Calculated properties

ZrO2 (zirconium(IV) oxide) (space group P21/c), baddeleyite cell with a < b < c and β = 99°, tensile strain along [001] under uniaxial-stress conditions
functional: r²SCAN
relative change in volume ΔV/V0 under 1% tensile strain: 0.5 %
relative change in volume ΔV/V0 under 2.5% tensile strain: 1.2 %
relative change in volume ΔV/V0 under 3.8% tensile strain: 1.8 %
relative change in volume ΔV/V0 under 5% tensile strain: 2.5 %
relative change in volume ΔV/V0 under 6.2% tensile strain: 3.2 %
relative change in volume ΔV/V0 under 7.5% tensile strain: 4.0 %

single Mg adatom at a close-packed step on the Au(100) surface
functional: transition-state theory on r²SCAN+rVV10
remark: this method missed its lab check on barriers
terrace hopping rate per path at 25 °C: 6.7 s⁻¹
terrace hopping rate per path at 100 °C: 1700 s⁻¹
terrace hopping rate per path at 250 °C: 930000 s⁻¹
terrace hopping rate per path at 400 °C: 3.1e+07 s⁻¹